Computed values

Calculations on GaHfN2 (space group Pm) with DFT (r2SCAN) yield a volume of 12.0 Å³ per atom.